First-principles data

Task: estimate the DFT-PBEsol result for interstitial O at the Σ11 (113)[1-10] symmetric tilt grain boundary in fluorite CoSi2 (one solute atom per 0.94 nm²) (remark: not checked against measurements; it's nearly two separate defects in one place).
Answer: segregation energy from an interstitial site in bulk CoSi2 (negative if bound) (most stable site) -1.34 eV